Task: estimate the r2SCAN+rVV10 result for the removal of one surface atom as NH3(g) on GaN(10$\bar{1}$0) with 4.1 × 10¹⁴ HF cm⁻² adsorbed, terminated by one F on each top Ga and one H on each top N (lateral cell area of 0.99 nm²) (remark: not checked against measurements; a rebuilt layer, which a real surface needn't reach; an upper bound).
Answer: removal energy at the easiest site found, with any ligands taken from the surface 3.83 eV

Q: What does rev-vdW-DF2//r2SCAN+rVV10 give for the removal of one surface atom as AlF3(g) on initially bare α-Al2O3(1-102), after replacing 1.6 O per nm² by 2 F each (1.22 nm² cell) (remark: not checked against measurements; a rebuilt layer, which a real surface needn't reach; an upper bound)?
A: The removal energy at the easiest site found, with any ligands taken from the surface is 6.42 eV.

Task: estimate the rev-vdW-DF2//r2SCAN+rVV10 result for the removal of one surface atom as AgO(g) on O/Ag(111) with 3.5 O atoms nm⁻² adsorbed on the originally clean surface (lateral cell area of 0.86 nm²) (remark: not checked against measurements; an upper bound).
Answer: removal energy at the easiest site found, with any ligands taken from the surface 4.20 eV

Q: What does HSE06//r2SCAN+rVV10 give for the removal of one surface atom as SiF4(g) on 4H-SiC(11$\bar{2}$0), clean before adsorbing 14.9 F nm⁻² (lateral cell area of 1.07 nm²) (remark: not checked against measurements; a rebuilt layer, which a real surface needn't reach; an upper bound)?
A: The removal energy at the easiest site found, with any ligands taken from the surface is 1.17 eV.

Q: What does r2SCAN+rVV10 give for the removal of one surface atom as WOCl4(g) on Cl/O/W(110) (10.6 Cl nm⁻² adsorbed after ½ ML O in threefold hollows with 2×1 order) (lateral cell area of 1.13 nm²) (remark: not checked against measurements; a rebuilt layer, which a real surface needn't reach; an upper bound)?
A: The removal energy at the easiest site found, with any ligands taken from the surface is 4.03 eV.

Task: estimate the HSE06//r2SCAN+rVV10 result for the removal of one surface atom as GeH(g) on (110) surface of germanium with one H atop every top-layer Ge atom (lateral cell area of 1.36 nm²) (remark: not checked against measurements; an upper bound).
Answer: removal energy at the easiest site found, with any ligands taken from the surface 5.09 eV

Q: What does rev-vdW-DF2//r2SCAN+rVV10 give for the removal of one surface atom as HfF4(g) on F/HfN(100) with 19.6 F atoms nm⁻² adsorbed on the originally clean surface (lateral cell area of 0.81 nm²) (remark: not checked against measurements; a rebuilt layer, which a real surface needn't reach; an upper bound; the slab may be too thin)?
A: The removal energy at the easiest site found, with any ligands taken from the surface is 3.71 eV.

Q: What does HSE06//r2SCAN+rVV10 give for the removal of one surface atom as SrCl2(g) on TiO$_{2}$-terminated tetragonal SrTiO$_{3}$(001), initially bare, with 7.4 O per nm² each replaced by 2 Cl (lateral cell area of 1.21 nm²) (remark: not checked against measurements; a rebuilt layer, which a real surface needn't reach; an upper bound)?
A: The removal energy at the easiest site found, with any ligands taken from the surface is 2.41 eV.

Q: What does RPBE//r2SCAN+rVV10 give for the removal of one surface atom as Rh(g) on O/Rh(111) with 12.1 O atoms nm⁻² adsorbed on the originally clean surface (lateral cell area of 0.75 nm²) (remark: not checked against measurements; a rebuilt layer, which a real surface needn't reach; an upper bound; its electronic state is in doubt; r2SCAN+rVV10's magnetism here may be an artefact)?
A: The removal energy at the easiest site found, with any ligands taken from the surface is 5.71 eV.

Q: What does RPBE//r2SCAN+rVV10 give for the removal of one surface atom as SiBr4(g) on Br-substituted β-Si$_{3}$N$_{4}$(10$\bar{1}$0) (3.0 N nm⁻² removed from the bare surface, 3 Br added per N removed) (lateral cell area of 1.32 nm²) (remark: not checked against measurements; a rebuilt layer, which a real surface needn't reach; an upper bound; this coverage is unstable against its neighbours, or a lower structure was missed)?
A: The removal energy at the easiest site found, with any ligands taken from the surface is 2.92 eV.

Task: estimate the rev-vdW-DF2//r2SCAN+rVV10 result for the removal of one surface atom as ZrCl4(g) on bare ZrO$_{2}$(001) (monoclinic, rearranged, 5.6 O replaced per nm², 2 Cl added per O removed) (lateral cell area of 1.07 nm²) (remark: not checked against measurements; a rebuilt layer, which a real surface needn't reach; an upper bound).
Answer: removal energy at the easiest site found, with any ligands taken from the surface 2.58 eV

Q: What does rev-vdW-DF2//r2SCAN+rVV10 give for the removal of one surface atom as ZrCl4(g) on initially bare ZrN(100) after substitution of 4.8 N per nm², each by 3 Cl (lateral cell area of 0.84 nm²) (remark: not checked against measurements; a rebuilt layer, which a real surface needn't reach; an upper bound)?
A: The removal energy at the easiest site found, with any ligands taken from the surface is 2.08 eV.

Task: estimate the r2SCAN+rVV10 result for the removal of one surface atom as AuF3(g) on F/Au(111) with 27.5 F atoms nm⁻² adsorbed on the originally clean surface (lateral cell area of 0.87 nm²) (remark: not checked against measurements; a rebuilt layer, which a real surface needn't reach; an upper bound).
Answer: removal energy at the easiest site found, with any ligands taken from the surface 2.96 eV

Task: estimate the r2SCAN+rVV10 result for the removal of one surface atom as SiCl2(g) on asymmetric-dimer Si$_{0.5}$Ge$_{0.5}$(100)-p(2×2) dosed from the pristine state to 8.2 adsorbed Cl per nm² (lateral cell area of 1.23 nm²) (remark: not checked against measurements; a rebuilt layer, which a real surface needn't reach; an upper bound; one random arrangement of the alloy).
Answer: removal energy at the easiest site found, with any ligands taken from the surface 2.95 eV

Q: What does rev-vdW-DF2//r2SCAN+rVV10 give for the removal of one surface atom as SnF4(g) on pristine rutile SnO$_{2}$(110) after substitution of 2 F for each of 3.1 O/nm² (lateral cell area of 1.29 nm²) (remark: not checked against measurements; an upper bound; sensitive to the slab's thickness)?
A: The removal energy at the easiest site found, with any ligands taken from the surface is 5.32 eV.

Q: What does r2SCAN+rVV10 give for the removal of one surface atom as SiI(g) on Si(110), with one H on each top Si atom, after replacing 4.8 H per nm² by I (1.25 nm² cell) (remark: not checked against measurements; an upper bound)?
A: The removal energy at the easiest site found, with any ligands taken from the surface is 5.19 eV.

Task: estimate the HSE06//r2SCAN+rVV10 result for the removal of one surface atom as PI3(g) on I/InP(110) with 2.7 I atoms nm⁻² adsorbed on the originally clean surface (lateral cell area of 1.47 nm²) (remark: not checked against measurements; a rebuilt layer, which a real surface needn't reach; an upper bound).
Answer: removal energy at the easiest site found, with any ligands taken from the surface 4.14 eV

Task: estimate the HSE06//r2SCAN+rVV10 result for the removal of one surface atom as MgCl2(g) on MgO(111) pre-hydroxylated to 13.1 bridging OH per nm², with 8.7 HCl per nm² subsequently adsorbed (lateral cell area of 0.92 nm²) (remark: not checked against measurements; a rebuilt layer, which a real surface needn't reach; an upper bound).
Answer: removal energy at the easiest site found, with any ligands taken from the surface 1.93 eV

Task: estimate the RPBE//r2SCAN+rVV10 result for the removal of one surface atom as HfCl4(g) on initially bare amorphous HfO2, after adsorbing 10.0 HCl per nm² (1.20 nm² cell) (remark: not checked against measurements; a rebuilt layer, which a real surface needn't reach; an upper bound; one patch of a glass that a learned potential made).
Answer: removal energy at the easiest site found, with any ligands taken from the surface 0.38 eV